Simulation summary

At the PBEsol on HSE06 geometries level, O on N's site next to Zr on Al's site in wurtzite AlN [P63mc] (charge -1, spin 1/2, about Cs symmetry, nucleus: Zr with 1 O at 2.11 Å and 4 N at 2.11 to 2.80 Å, part of the defect and with the most spin) (remark: hardly checked against measurements for such a metal; much of the isotropic part may be the PAW potential's error; the isotropic part is numerically unsure by about 3 MHz; the orbital term is left out, and may be large; the isotropic part lacks core polarization) shows an a_iso(⁹¹Zr) of 26.7 MHz.
At the PBEsol on HSE06 geometries level, a copper atom occupying a tin lattice site (CuSn) in rutile tin dioxide (charge 0, spin 3/2, about C2v symmetry, nucleus: O with 1 Cu at 2.01 Å and 2 Sn at 2.05 Å, 2.01 Å from the atom with the most spin, mean of 4 alike) (remark: the ground state is unsure) shows a ¹⁷O hyperfine coupling (Axx + Ayy + Azz)/3 of -18.3 MHz, a ¹⁷O anisotropic HFCC A_aniso (A∥ = A_iso + 2A_aniso) of -6.70 MHz, a nuclear quadrupole coupling constant of ¹⁷O of 6.32 MHz and an integrated spin magnetization in the atom's Voronoi volume of 0.210 electrons.
According to PBEsol on r²SCAN geometries, one impact of a neutral 25 eV Ar atom on initially bare TiN(100), after 5.6 exchanges per nm² of N for O (normal incidence, impact line 1.02 Å from a top O atom and 1.35 Å from a Ti atom 0.2 Å below the top, slab at 0 K) (remark: not checked against measurements; one trajectory, not a mean) has a permanent energy change of the relaxed substrate and any sputtered or scattered species at rest, referenced to the unbombarded substrate and free projectile of 2.02 eV.
At the optB88-vdW on rev-vdW-DF2 geometries level, an ordered monolayer of the sulfonic acid C4H10O3S (R-SO3H → RSO3* + H*, R = butyl, H* on a surface anion) on bare α-Al2O3(1-102) (remark: not checked against measurements; a small difference, which magnifies errors) shows an energy change per molecule added on taking the packing density from 2.74 to 4.11 per nm² (negative if energy is released) of -4.0 eV.
According to r²SCAN+rVV10, a gain peak (mostly the antisymmetric As-H stretch of AsH2 bonded to Ge) in the infrared difference spectrum (after less before, reacting groups only, field normal to the surface, 20 cm-1 line width) of the step AsH3(g) → AsH2* + H* (at the two atoms of one dimer (bare Ge and bare Ge)) on clean Ge(001)-(2×1) surface (simulation cell of 2.6 nm²) (remark: not checked against measurements; the product may have lower forms) has an increase in IIR per cell, reported as one line of the same peak amplitude of 4.4 km/mol.
According to rev-vdW-DF2, HCOOH* → COOH* + H* on acac-precovered Ir(111) (3.1 acac/nm²) (1.61 nm² cell, acac: acetylacetonate) (remark: this method missed its lab check on clean surfaces' barriers; the layer has a lower arrangement that the search missed; counts from the reactant's rearranged layer; the top may be too high, as its layer is in a higher form than the reactant's; the search may have missed a lower arrangement of the layer; it binds differently on the clean surface; the clean surface's cell may differ in width) has a coverage-induced shift of the transition-state energy from its clean-surface value, both relative to the gas phase of 0.12 eV.
According to r²SCAN+rVV10, a single Sb adatom at a B step (with a triangular microfacet) of Al(111) (remark: not checked against measurements) has a step-foot adsorption energy, E_ads = E(slab+atom) − E(slab) − E(atom) of -3.554 eV.
At the harmonic transition-state theory on r²SCAN+rVV10//rev-vdW-DF2 level, HCOOH(ads) → HCOO(ads) + H(ads) on Ru(10-15) with 0.6 nm⁻² of preadsorbed para-cymene (1.69 nm² cell, cymene: p-cymene) (remark: the same calculation in rev-vdW-DF2 missed its lab check on clean surfaces' barriers; the search may have missed a lower arrangement of the layer; any barrier to entering the layer is left out) shows a log10 of the reactive sticking coefficient at 300 °C, neglecting site blocking by the layer of 0.0.